| crystal | space group | theory | remark | result |
|---|---|---|---|---|
| Ni9Ti2Zr | R-3m, rhombohedral | r2SCAN with spin–orbit coupling | The undoped crystal's own electrons and holes change the coefficient by 10 μV/K or more up to 10²¹ per cm³ at 300 K, up to 10²¹ at 600 K and up to 10²¹ at 900 K, and the second set's often at heavier doping and lower temperature too. Those values, of which some even have their sign reversed, hang on the overlap, and on giving electrons and holes the same relaxation time. HSE06 gives these bands no gap | thermoelectric power of the undoped crystal parallel to the a axis at room temperature -5 uV/K; thermoelectric power of the undoped crystal parallel to the a axis at 600 K 3 uV/K; thermoelectric power of the undoped crystal parallel to the a axis at 900 K 13 uV/K; thermoelectric power of the undoped crystal parallel to the c axis at room temperature -28 uV/K; thermoelectric power of the undoped crystal parallel to the c axis at 600 K -16 uV/K; thermoelectric power of the undoped crystal parallel to the c axis at 900 K 0 uV/K |
| NaSmTe2 | R-3m, rhombohedral | DFT-HSE06 | - | thermopower S (undoped, T = 900 K) -237 uV/K |
| Hf2N2Se | P63/mmc, hexagonal | r2SCAN with spin–orbit coupling | The undoped crystal's own electrons and holes change the coefficient by 10 μV/K or more up to 10¹⁸ per cm³ at 900 K, and the second set's often at heavier doping and lower temperature too. Those values hang on the gap, and on giving electrons and holes the same relaxation time. r2SCAN usually makes a gap too narrow. HSE06 gives these bands a gap of 1.42 eV | thermoelectric power of the undoped crystal parallel to the a axis at 600 K -252 uV/K; thermoelectric power of the undoped crystal parallel to the a axis at 900 K -186 uV/K; thermoelectric power of the undoped crystal parallel to the c axis at 600 K 254 uV/K; thermoelectric power of the undoped crystal parallel to the c axis at 900 K 121 uV/K |
| BiI3 | P-31m, trigonal | r2SCAN with spin–orbit coupling | The undoped crystal's own electrons and holes change the coefficient by 10 μV/K or more up to 10¹⁸ per cm³ at 900 K, and the second set's often at heavier doping and lower temperature too. Those values hang on the gap, and on giving electrons and holes the same relaxation time. r2SCAN usually makes a gap too narrow. HSE06 gives these bands a gap of 1.53 eV | thermoelectric power of the undoped crystal parallel to the a axis at 900 K -553 uV/K; thermoelectric power of the undoped crystal parallel to the c axis at 900 K -348 uV/K |
| IrLaO3 | Pnma, orthorhombic | r2SCAN with spin–orbit coupling | The undoped crystal's own electrons and holes change the coefficient by 10 μV/K or more up to 10¹⁹ per cm³ at 900 K, and the second set's often at heavier doping and lower temperature too. Those values hang on the gap, and on giving electrons and holes the same relaxation time. r2SCAN usually makes a gap too narrow. HSE06 gives these bands a gap of 2.16 eV | thermopower S (undoped, T = 600 K) -120 uV/K; thermopower S (undoped, T = 900 K) -171 uV/K |
| CdHg2SeTe2 | Cmc21, orthorhombic | r2SCAN with spin–orbit coupling | The undoped crystal's own electrons and holes change the coefficient by 10 μV/K or more up to 10¹⁹ per cm³ at 300 K, up to 10²⁰ at 600 K and up to 10²⁰ at 900 K, and the second set's often at heavier doping and lower temperature too. Those values, of which some even have their sign reversed, hang on the gap, and on giving electrons and holes the same relaxation time. r2SCAN can close a real gap. HSE06 gives these bands a gap of 0.25 eV | thermopower S (undoped, T = 300 K) -79 uV/K; thermopower S (undoped, T = 600 K) -79 uV/K; thermopower S (undoped, T = 900 K) -78 uV/K |
| BCaN3Sr2 | P4/mmm, tetragonal | r2SCAN with spin–orbit coupling | - | thermopower S (undoped, T = 900 K) -298 uV/K |
| ordered SrTe0.8S0.2 | I4/mmm, tetragonal | r2SCAN with spin–orbit coupling | - | thermoelectric power of the undoped crystal parallel to the a axis at 900 K -260 uV/K; thermoelectric power of the undoped crystal parallel to the c axis at 900 K -873 uV/K |